Computed values

## non-crystalline SiO2 with 4.1 surface OH groups per square nanometer, reaction O-H* + Hf(NMe2)4 → O-Hf(NMe2)3* + HNMe2 (Hf(NMe2)4 = tetrakis(dimethylamido)hafnium) at a full inhibitor layer of HCOOH (bound by HCOOH + OH* → CHO2* + H2O; 4.1 per nm²), less one molecule per cell,, 10 Pa gas pressure, 1.45 nm² cell
transition-state theory on ωB97M-V//r²SCAN+rVV10 results
remark: not checked against measurements; one patch of a glass that a learned potential made; the slab has a lower form; with estimated vibrations
Ea,des of the gaseous product at 250 °C (Arrhenius): 0.48 eV
base-10 logarithm of the product desorption rate constant in s⁻¹ at 250 °C: 12.1

## amorphous Si3N4 with 4.3 NH2 and 4.3 NH per nm², reaction N-H* + AlMe2(OiPr) → N-AlMe2* + iPrOH (AlMe2(OiPr) = isopropoxodimethylaluminium), 1.16 nm² cell, gas at 10 Pa
transition-state theory on HSE06-D3(BJ)//r²SCAN+rVV10 results
remark: not checked against measurements; its edge-sharing tetrahedra may be unusually reactive; one patch of a glass that a learned potential made; the slab has a lower form
Ea,des of the gaseous product at 250 °C (Arrhenius): 0.81 eV
base-10 logarithm of the product desorption rate constant in s⁻¹ at 250 °C: 9.6

## amorphous HfO2 with 6.7 OH per nm², reaction [C6H5S]* + HfCl4 → Cl* + [C6H5S]HfCl3 at a full inhibitor layer of benzenethiol (bound by PhSH + OH* → C6H5S* + H2O; 4.2 per nm²), less one molecule per cell,, 1.19 nm² cell, gas at 10 Pa
transition-state theory on ωB97M-V//r²SCAN+rVV10 results
remark: not checked against measurements; in the adsorbed product the ligand only bridges to the surface; one patch of a glass that a learned potential made; with estimated vibrations
Ea,des of the gaseous product at 250 °C (Arrhenius): 1.04 eV
base-10 logarithm of the product desorption rate constant in s⁻¹ at 250 °C: 10.0